Simulation summary

We ran HISS on LuPd3Au [Cm, No. 8] (remark: doubtful: it includes the strain energy of another functional's geometry) and found that its ΔE_mix vs. I4/m LuPd4 and I4/m LuAu4 is -18.39 meV atom⁻¹.